compound	symmetry	functional	result	experiment
Zr3Al	Pm-3m	MACE-MPA-0 (machine-learned potential)	Hill-averaged shear modulus G_H 48.51 GPa; modulus of elasticity (Hill average) 127.3 GPa; elastic stiffness constant C11 144.6 GPa; elastic stiffness constant C12 97.68 GPa; elastic stiffness constant C44 78.53 GPa; Poisson's ratio (Voigt–Reuss–Hill average) 0.313	Young's modulus 135 GPa (L1_2)
CoPd3Si4	Pm	PET-OMat-S (machine-learned potential)	Hill-averaged shear modulus G_H 60.16 GPa; modulus of elasticity (Hill average) 159.7 GPa; Poisson's ratio (Voigt–Reuss–Hill average) 0.327; longitudinal wave speed c_L in a polycrystal 5.708 km s⁻¹; transverse acoustic velocity v_T in polycrystalline form 2.895 km s⁻¹; elastic Debye temperature θ_D 399.1 K	-
wurtzite zinc telluride	#186	PBE+D3	Hill-averaged shear modulus G_H 22.98 GPa; modulus of elasticity (Hill average) 59.62 GPa; elastic stiffness constant C11 81.95 GPa; elastic stiffness constant C12 36.87 GPa; elastic stiffness constant C13 26.22 GPa	ZnTe (F-43m): shear modulus 23.5 GPa, Young's modulus 61.1 GPa
SnGe₂SiO₈	#12	MACE-MPA-0 (machine-learned potential)	Hill-averaged shear modulus G_H 129.8 GPa; modulus of elasticity (Hill average) 323.4 GPa; Poisson's ratio (Voigt–Reuss–Hill average) 0.246; longitudinal wave speed c_L in a polycrystal 8.107 km s⁻¹; transverse acoustic velocity v_T in polycrystalline form 4.706 km s⁻¹; elastic Debye temperature θ_D 723.6 K	-
InGa₃Al₂Sb₆	#156	MACE-MPA-0 (machine-learned potential)	Hill-averaged shear modulus G_H 23.60 GPa; modulus of elasticity (Hill average) 60.86 GPa; elastic stiffness constant C11 85.21 GPa; elastic stiffness constant C12 31.87 GPa; elastic stiffness constant C13 26.65 GPa; elastic stiffness constant C33 93.48 GPa	-
Pr2AuO4	I4/mmm	SevenNet-l3i5 (machine-learned potential)	Hill-averaged shear modulus G_H 49.02 GPa; modulus of elasticity (Hill average) 130.5 GPa; elastic stiffness constant C11 293.9 GPa; elastic stiffness constant C12 142.3 GPa; elastic stiffness constant C13 55.15 GPa; elastic stiffness constant C33 159.2 GPa	-
CuAu-type In₀.₅Ga₀.₅P	-	PBEsol	Hill-averaged shear modulus G_H 40.49 GPa; modulus of elasticity (Hill average) 102.8 GPa; elastic stiffness constant C11 135.8 GPa; elastic stiffness constant C12 30.07 GPa; elastic stiffness constant C13 56.53 GPa	-
YCoGe₅	#123	PET-OMat-S (machine-learned potential)	Hill-averaged shear modulus G_H 25.92 GPa; modulus of elasticity (Hill average) 70.30 GPa; elastic stiffness constant C11 115.0 GPa; elastic stiffness constant C12 74.63 GPa; elastic stiffness constant C13 57.97 GPa; elastic stiffness constant C33 123.2 GPa	-
InScSi₂O₇	#5	MACE-MPA-0 (machine-learned potential)	Hill-averaged shear modulus G_H 64.73 GPa; modulus of elasticity (Hill average) 169.8 GPa; Poisson's ratio (Voigt–Reuss–Hill average) 0.311; longitudinal wave speed c_L in a polycrystal 7.630 km s⁻¹; transverse acoustic velocity v_T in polycrystalline form 3.992 km s⁻¹; elastic Debye temperature θ_D 577.7 K	-
KNaAl₂Te₄	#97	r2SCAN	Hill-averaged shear modulus G_H 13.08 GPa; modulus of elasticity (Hill average) 32.85 GPa; elastic stiffness constant C11 31.38 GPa; elastic stiffness constant C12 18.43 GPa; elastic stiffness constant C13 9.23 GPa	-
CaZnO₂	#12	MACE-MPA-0 (machine-learned potential)	Hill-averaged shear modulus G_H 52.26 GPa; modulus of elasticity (Hill average) 135.5 GPa; Poisson's ratio (Voigt–Reuss–Hill average) 0.296; longitudinal wave speed c_L in a polycrystal 6.228 km s⁻¹; transverse acoustic velocity v_T in polycrystalline form 3.349 km s⁻¹; elastic Debye temperature θ_D 483.0 K	-
HfMo₂N₃	#164	MACE-MPA-0 (machine-learned potential)	Hill-averaged shear modulus G_H 141.8 GPa; modulus of elasticity (Hill average) 368.6 GPa; elastic stiffness constant C11 459.2 GPa; elastic stiffness constant C12 198.9 GPa; elastic stiffness constant C13 218.0 GPa; elastic stiffness constant C33 594.5 GPa	-
Na₄MgAu	#97	MACE-MPA-0 (machine-learned potential)	Hill-averaged shear modulus G_H 7.06 GPa; modulus of elasticity (Hill average) 18.46 GPa; elastic stiffness constant C11 19.89 GPa; elastic stiffness constant C12 13.96 GPa; elastic stiffness constant C13 10.10 GPa; elastic stiffness constant C33 39.10 GPa	-
ordered Ga₀.₅In₀.₅Sb	#156	PET-MAD-S 1.6 (machine-learned potential)	Hill-averaged shear modulus G_H 24.62 GPa; modulus of elasticity (Hill average) 62.35 GPa; elastic stiffness constant C11 79.66 GPa; elastic stiffness constant C12 29.91 GPa; elastic stiffness constant C13 21.43 GPa; elastic stiffness constant C33 95.42 GPa	-
EuZrS2F2	P4mm	SevenNet-0 (machine-learned potential)	Hill-averaged shear modulus G_H 46.46 GPa; modulus of elasticity (Hill average) 121.0 GPa; elastic stiffness constant C11 150.8 GPa; elastic stiffness constant C12 60.62 GPa; elastic stiffness constant C13 79.21 GPa; elastic stiffness constant C33 192.7 GPa	-
Sc₂AlBiO₆	#146	SevenNet-0 (machine-learned potential)	Hill-averaged shear modulus G_H 60.88 GPa; modulus of elasticity (Hill average) 161.2 GPa; elastic stiffness constant C11 254.5 GPa; elastic stiffness constant C12 127.3 GPa; elastic stiffness constant C13 104.1 GPa; elastic stiffness constant C33 204.8 GPa	-